Simulation summary

Q: What does DFT-PBEsol give for a (110)-oriented rocksalt BaPo surface (5.0 Å film)?
A: The E_vac − E_VBM is 4.33 eV.

Task: estimate the HSE12s+SOC result for a (11-20)-oriented LaTlSeTe surface (R3m) (4.5 Å film).
Answer: E_vac − E_VBM 5.30 eV